Q: What does rev-vdW-DF2 give for AlH₂I adsorbed on the (100) facet of RuAl with Al as the terminating layer?
A: The minimum bond length from adsorbed-species aluminum to surface ruthenium is 2.55 Å, the d_min(Al_ads-Al_surf) is 2.56 Å, the minimum bond length from adsorbed-species hydrogen to surface aluminum is 1.81 Å, the intra-adsorbate Al–H bond length is 1.72 Å and the intra-adsorbate Al–I bond length is 2.56 Å.